Calculated properties

Task: estimate the r2SCAN+rVV10 result for N,N'-dimethylacetamidine adsorbed on α-cristobalite SiO2(101) with 4.9 single silanols per nm² (coverage 0.61 per nm², reacted: C4H11N2 (with H from the surface, unbound)) (remark: this method missed its lab check; other products may be lower).
Answer: energy of reactive adsorption from the gas phase, negative for exothermic adsorption -1.35 eV

Q: What does HSE06 on r2SCAN geometries give for a Ga atom (neighbours O at 1.86, 1.88 and 1.90 Å; H at 1.56 Å; nearest metal Ga at 2.90 Å; 1.56 Å from the defect) at an O vacancy holding two H (charge 0; as two H on metals; the missing O was bonded to 3 Ga; nearest metals Ga at 1.7 Å, Ga at 1.9 Å, Ga at 2.1 Å, Ga at 2.9 Å and Ga at 3.2 Å) in amorphous form of Ga$_2$O$_3$ (remark: such values missed their lab check; a learned potential made the glass)?
A: The ⁷¹Ga QCC (C_Q) is 30.3 MHz and the electric-field-gradient (EFG) asymmetry η is 0.09.